At the GGA-PBEsol level, Zr₄NbN₂ (space group I4/mmm, #139) shows a volume of 16 Å³/atom.
At the r2SCAN+rVV10 level, La₄O₄(O₂)₃ (space group C2/m, #12) (remark: the magnetic order is undecided) shows a largest atomic moment of 0.28 μB, a magnetisation of 0.00 T and a lead of parallel spins over the best other order of 0.0 meV per magnetic atom.